Computed values

[PBEsol] trigonal ordered PbI1.5Br0.5 (P-3m1): c44 = 1.03 GPa
[PET-OMat-S (machine-learned potential)] rhombohedral Hg2Mg3STe4 (R3m): c44 = 10.97 GPa, Poisson's ratio (Voigt–Reuss–Hill average) = 0.343, polycrystalline longitudinal sound velocity = 3.237 km s⁻¹, S-wave velocity of the polycrystalline material = 1.584 km s⁻¹, Debye temperature from elastic wave velocities = 165.0 K
[MACE-MPA-0 (machine-learned potential)] Cd2Mg2SeTe3 (P3m1): c44 = 10.12 GPa, Poisson's ratio (Voigt–Reuss–Hill average) = 0.345, polycrystalline longitudinal sound velocity = 3.386 km s⁻¹, S-wave velocity of the polycrystalline material = 1.648 km s⁻¹, Debye temperature from elastic wave velocities = 170.1 K
[r2SCAN] trigonal AlNiRu (P3m1) (remark: doubtful): c44 = 86.60 GPa, Poisson's ratio (Voigt–Reuss–Hill average) = 0.276, polycrystalline longitudinal sound velocity = 6.381 km s⁻¹, S-wave velocity of the polycrystalline material = 3.549 km s⁻¹, Debye temperature from elastic wave velocities = 499.8 K
[MACE-MPA-0 (machine-learned potential)] tetragonal NiCo4Ir3 (P4mm): c44 = 159.3 GPa, Poisson's ratio (Voigt–Reuss–Hill average) = 0.284, polycrystalline longitudinal sound velocity = 5.413 km s⁻¹, S-wave velocity of the polycrystalline material = 2.971 km s⁻¹, Debye temperature from elastic wave velocities = 425.5 K
[PET-OMAD-S (machine-learned potential)] hexagonal InZn4Pt2Si (P-6m2): c44 = 15.07 GPa, Poisson's ratio (Voigt–Reuss–Hill average) = 0.407, polycrystalline longitudinal sound velocity = 3.963 km s⁻¹, S-wave velocity of the polycrystalline material = 1.571 km s⁻¹, Debye temperature from elastic wave velocities = 209.7 K
[LDA] cubic GaAu2Mg (Fm-3m): c44 = 38.26 GPa, Poisson's ratio (Voigt–Reuss–Hill average) = 0.449
[PET-OMat-S (machine-learned potential)] tetragonal InMn2Ge (P4/mmm): c44 = 32.34 GPa, Poisson's ratio (Voigt–Reuss–Hill average) = 0.392, polycrystalline longitudinal sound velocity = 3.565 km s⁻¹, S-wave velocity of the polycrystalline material = 1.502 km s⁻¹, Debye temperature from elastic wave velocities = 204.1 K
[r2SCAN] cubic Al2Ni (Fm-3m): c44 = 57.40 GPa, Poisson's ratio (Voigt–Reuss–Hill average) = 0.293, polycrystalline longitudinal sound velocity = 6.923 km s⁻¹, S-wave velocity of the polycrystalline material = 3.744 km s⁻¹, Debye temperature from elastic wave velocities = 505.4 K
[PET-OMat-S (machine-learned potential)] tetragonal ZrFe2Ge2 (I4/mmm): c44 = 67.42 GPa, Poisson's ratio (Voigt–Reuss–Hill average) = 0.351, polycrystalline longitudinal sound velocity = 5.353 km s⁻¹, S-wave velocity of the polycrystalline material = 2.565 km s⁻¹, Debye temperature from elastic wave velocities = 348.4 K
[PET-MAD-S 1.6 (machine-learned potential)] trigonal NaKFrSb (P-3m1): c44 = 7.67 GPa, Poisson's ratio (Voigt–Reuss–Hill average) = 0.166, polycrystalline longitudinal sound velocity = 2.470 km s⁻¹, S-wave velocity of the polycrystalline material = 1.563 km s⁻¹, Debye temperature from elastic wave velocities = 145.1 K
[MACE-MPA-0 (machine-learned potential)] Pb3SnCd2Se6 (P-3m1): c44 = 19.52 GPa, Poisson's ratio (Voigt–Reuss–Hill average) = 0.348, polycrystalline longitudinal sound velocity = 3.111 km s⁻¹, S-wave velocity of the polycrystalline material = 1.501 km s⁻¹, Debye temperature from elastic wave velocities = 166.6 K